Ir1 Mn1 Y1 (No. 62) | r2SCAN+rVV10 | surface energy of the lowest termination of the easiest face 1.50 J/m²
B2 C1 Ir2 La1 (No. 139) | DFT (r2SCAN) | surface energy of the lowest termination of the easiest face 1.27 J/m² | work function of the lowest termination of the easiest face 3.10 eV
Ru2VIn (Fm-3m) | DFT (r2SCAN) | surface energy of the lowest termination of the easiest face 1.62 J/m²
Ge2 Zr1 (No. 63) | DFT (r2SCAN) | surface energy of the lowest termination of the easiest face 1.13 J/m² | work function of the lowest termination of the easiest face 4.70 eV
MoB (I41/amd) | DFT (r2SCAN) | surface energy of the lowest termination of the easiest face 2.89 J/m² | work function of the lowest termination of the easiest face 4.60 eV
Co7 Fe1 (No. 187) | DFT (r2SCAN) | surface energy of the lowest termination of the easiest face 2.21 J/m² | work function of the lowest termination of the easiest face 4.97 eV
Nb3 S1 Se3 (No. 176) | r2SCAN+rVV10 | surface energy of the lowest termination of the easiest face 0.52 J/m² | work function of the lowest termination of the easiest face 4.92 eV
Ta3AlC2 (P63/mmc) | DFT (r2SCAN) | surface energy of the lowest termination of the easiest face 2.28 J/m² | work function of the lowest termination of the easiest face 3.88 eV